Computed values

1. InGaAl3Sb5 in Cm, monoclinic, (010) surface, d_slab = 8.8 Å: DFT-r2SCAN electron affinity 3.97 eV
2. YVGe in P4/nmm, tetragonal: HSEsol density of states within about 0.2 eV of the Fermi level 0.367 states/eV per atom, spin polarisation near the Fermi level 53.78 %, largest spin moment on one atom 0.252 μB
3. YBO2Se in Cmc21, orthorhombic: DFT-PBEsol (remark: without LO-TO splitting) highest zone-center phonon 1477 cm⁻¹
4. CaAuIn in Pnma, orthorhombic, Pb_In center, x_Pb = 25%: DFT-r2SCAN lattice constant a 7.452 Å, lattice constant b 4.687 Å, lattice constant c 8.355 Å, mean distance from the doped site to its 4 nearest neighbours 2.898 Å, change in volume per atom 1.915 %